We ran HSE06-D3//r2SCAN+rVV10 on O3 adsorbed on a free monolayer of MoS2, with one top S in 16 missing (coverage 0.72 per nm², intact) (remark: not checked against measurements; at best metastable, as a reacted form is lower in r2SCAN+rVV10) and found that its E$_{ads}$ (negative for stable adsorption) is -2.35 eV.